At the MGGAC level, a neutral Pd-on-Ni antisite (6-fold site) in Ni<sub>5</sub>PdSe<sub>8</sub> (I-4m2, tetragonal) (28-atom host supercell) shows an electronic DOS in a window of about ±0.4 eV centered on the Fermi energy of 0.561 states/eV per atom.

At the r2SCAN level, a neutral Mg-on-Zr antisite (next to 4 Hf and 8 Zr) in HfMgZr<sub>6</sub> (P4/mmm, tetragonal) (32-atom host supercell) shows an electronic DOS in a window of about ±0.4 eV centered on the Fermi energy of 1.141 states/eV per atom.

According to LDA, substitutional P on the Se site in Pb<sub>3</sub>SeZr<sub>5</sub> (P6<sub>3</sub>/mcm, hexagonal) (1 out of 4) has an electronic DOS in a window of about ±0.4 eV centered on the Fermi energy of 0.541 states/eV per atom.

At the rMS-RPBEl level, CaSe<sub>6</sub>Sn<sub>4</sub> (Cmm2, orthorhombic) shows an electronic DOS in a window of about ±0.4 eV centered on the Fermi energy of 0.391 states/eV per atom.

According to r2SCAN, Al<sub>2</sub>MoW<sub>5</sub> (P-4m2, tetragonal) has an electronic DOS in a window of about ±0.4 eV centered on the Fermi energy of 0.391 states/eV per atom, a VRH shear modulus G of 150.1 GPa, a VRH-averaged elastic modulus E of 378.1 GPa, an elastic tensor component C<sub>11</sub> of 531.1 GPa, an elastic tensor component C<sub>12</sub> of 125.5 GPa and an elastic tensor component C<sub>13</sub> of 133.6 GPa.

At the vdW-DF-cx level, substitutional Ni on the Fe site in AuFeZn (P4/nmm, tetragonal) (1 out of 8) shows an electronic DOS in a window of about ±0.4 eV centered on the Fermi energy of 0.565 states/eV per atom, a spin polarisation near the Fermi level of -32.49 %, a M<sub>tot</sub> per cell of 16.59 μ_B and a largest on-site spin moment of 2.392 μ_B.

According to HISS, a neutral Cu-on-S antisite in Bi<sub>2</sub>Cu<sub>2</sub>LaO<sub>4</sub>S<sub>2</sub> (I4/mmm, tetragonal) (33-atom host supercell) has an electronic DOS in a window of about ±0.4 eV centered on the Fermi energy of 0.179 states/eV per atom.

At the HSEsol level, a neutral Ta-site vacancy (site 1 of 3) in C<sub>6</sub>NbTa<sub>3</sub>Ti<sub>2</sub> (P3m1, trigonal) (48-atom host supercell) shows an electronic DOS in a window of about ±0.4 eV centered on the Fermi energy of 0.220 states/eV per atom.

According to r2SCAN, substitutional Cu on the Zn site (6-fold site) in NiO<sub>4</sub>Zn<sub>2</sub> (Imma, orthorhombic) (1 out of 8) has an electronic DOS in a window of about ±0.4 eV centered on the Fermi energy of 0.336 states/eV per atom.

According to BEEF-vdW, CoV<sub>7</sub> (Im-3m, cubic) has an electronic DOS in a window of about ±0.4 eV centered on the Fermi energy of 1.367 states/eV per atom.

At the rev-vdW-DF2 level, Cu<sub>4</sub>NaS<sub>4</sub> (P-3m1, trigonal) shows an electronic DOS in a window of about ±0.4 eV centered on the Fermi energy of 0.264 states/eV per atom.

At the v2-sregTM level, a neutral La-site vacancy (site 1 of 2) in AsLa<sub>2</sub>O<sub>2</sub>PPd<sub>2</sub> (P4mm, tetragonal) (32-atom host supercell) shows an electronic DOS in a window of about ±0.4 eV centered on the Fermi energy of 0.336 states/eV per atom.

According to r²SCAN+rVV10, RhPt2Cu4Ni (I4/mmm) has an electronic DOS in a window of about ±0.4 eV centered on the Fermi energy of 1.303 states/eV per atom and a mixing energy relative to RhPt<sub>2</sub>Cu<sub>5</sub> and RhPt<sub>2</sub>Ni<sub>5</sub> in the I4/mmm structure of 56.30 meV per atom.

According to HSE06, a neutral Al-site vacancy (4-fold site) in Al<sub>3</sub>CuPt<sub>4</sub>Sr<sub>2</sub> (P-4m2, tetragonal) (30-atom host supercell) has an electronic DOS in a window of about ±0.4 eV centered on the Fermi energy of 0.335 states/eV per atom.

According to PBEsol, substitutional Nb on the Co site in D019 Co<sub>3</sub>Mo (1 out of 18) has an electronic DOS in a window of about ±0.4 eV centered on the Fermi energy of 1.073 states/eV per atom, a M<sub>tot</sub> per cell of 0.000 μ_B and a largest on-site spin moment of 0.000 μ_B.

At the vdW-DF-C09 level, GaLa<sub>2</sub>Ni<sub>2</sub> (P4/mbm, tetragonal) shows an electronic DOS in a window of about ±0.4 eV centered on the Fermi energy of 0.736 states/eV per atom.